Calculations on NaSbN2 [R3m] with rev-vdW-DF2 yield a net magnetic moment μ of 0.0 μ_B/atom.
With r²SCAN, we obtain for Ga [Cmmm] a net magnetic moment μ of 0.0 μ_B/atom.
Calculations on ZrW2O8 [C2/c] with HSE yield a net magnetic moment μ of 0.0 μ_B/atom.
Calculations on LiMn3Ge2Te6 [R-3m] with r²SCAN yield a net magnetic moment μ of 0.4 μ_B/atom.